Calculated properties

ZnAuNb4C2 [P-6m2, no. 187], neutral niobium antisite on the gold site (Nb_Au), supercell size: 32 atoms, reference: pure elements
functional: r2SCAN+rVV10+SOC
remark: doubtful: it includes the strain energy of another functional's geometry
formation energy: 0.59 eV

PtCo8 [I4/mmm, no. 139], neutral interstitial oxygen (O_i), supercell size: 27 atoms, chemical potential limit: Co-rich
functional: PBEsol
formation energy: -0.20 eV

PbMgSSe [P2/m, no. 10], neutral sulfur vacancy (V_S), supercell size: 32 atoms, reference: pure elements
functional: PET-OMat-S (machine-learned potential)
formation energy: 2.36 eV

CaRuB [P4/nmm], neutral B vacancy, 24-atom cell, from the pure elements
functional: r2SCAN
formation energy: 2.85 eV

SnCuCa [Pnma, no. 62], neutral native calcium interstitial (Ca_i), supercell size: 24 atoms, reference: pure elements
functional: PET-OMat-S (machine-learned potential)
formation energy: 2.34 eV

Hg5Mg2Te7 [Cm, no. 8], neutral magnesium vacancy (V_Mg) (site 2 of 2), supercell size: 42 atoms, reference: pure elements
functional: MACE-MPA-0 (machine-learned potential)
formation energy: 2.59 eV

MoWS3Te [R3m, no. 160], neutral native molybdenum interstitial (Mo_i), supercell size: 24 atoms, reference: pure elements
functional: rev-vdW-DF2
remark: doubtful: it includes the strain energy of another functional's geometry
formation energy: 3.35 eV

Co4LaCaP4 [P4/mmm, no. 123], neutral lanthanum antisite on the cobalt site (La_Co), supercell size: 40 atoms, reference: pure elements
functional: MACE-MPA-0 (machine-learned potential)
formation energy: 3.53 eV